## KNaCu2Se2 [P-3m1], -3% biaxial strain in (0001), no Poisson relaxation
LDA results
energy relative to the unstrained cell: 24.33 meV/atom
mean in-plane stress, positive in tension: -6.828 GPa

## WC-type molybdenum phosphide, -2% biaxial strain parallel to (11-20)
PET-OMat-S (machine-learned potential) results
energy relative to the unstrained cell: 16.84 meV/atom
mean in-plane stress, positive in tension: -9.452 GPa

## SrCaGe2Se4 [P2/m], -2.4% biaxial strain in the (001) plane
r²SCAN results
energy relative to the unstrained cell: 8.390 meV/atom
mean in-plane stress, positive in tension: -2.243 GPa

## GaPOS3 [P1], -1.2% strain applied along the [001] axis
vdW-DF results
energy relative to the unstrained cell: 0.254 meV/atom
uniaxial stress, positive in tension: -0.294 GPa

## GeSi3 [R3m], -0.8% biaxial strain parallel to (0001)
vdW-DF3-opt1 results
energy relative to the unstrained cell: 1.723 meV/atom
mean in-plane stress, positive in tension: -1.679 GPa

## NbRh2Al3 [P4/mmm], +1% biaxial strain parallel to (001)
PET-OMat-S (machine-learned potential) results
energy relative to the unstrained cell: 2.165 meV/atom
mean in-plane stress, positive in tension: 2.353 GPa

## K2RbBiF6 [R3], +1% biaxial strain parallel to (11-20)
PBEsol results
energy relative to the unstrained cell: 0.419 meV/atom
mean in-plane stress, positive in tension: 0.319 GPa

## SrOs2O6 [P-31m], +1.5% biaxial strain in (0001), no Poisson relaxation
PBEsol results
energy relative to the unstrained cell: 6.907 meV/atom
mean in-plane stress, positive in tension: 5.226 GPa

## Sn3TeSe5 [R3], -1.5% biaxial strain parallel to (0001)
r²SCAN+rVV10 results
energy relative to the unstrained cell: 4.847 meV/atom
mean in-plane stress, positive in tension: -1.937 GPa

## CuBC4N4 [P-43m], -2.4% biaxial strain in the (001) plane, other dimensions held
r²SCAN+D4 results
energy relative to the unstrained cell: 8.540 meV/atom
mean in-plane stress, positive in tension: -3.891 GPa

## anhydrite (calcium sulfate) [Cmcm], -1.6% strain applied along the [100] axis
r²SCAN results
energy relative to the unstrained cell: 1.385 meV/atom
uniaxial stress, positive in tension: -2.239 GPa

## cotunnite hafnia [Pnma], -1.2% biaxial strain parallel to (001)
PET-MAD-S 1.6 (machine-learned potential) results
energy relative to the unstrained cell: 4.131 meV/atom
mean in-plane stress, positive in tension: -5.649 GPa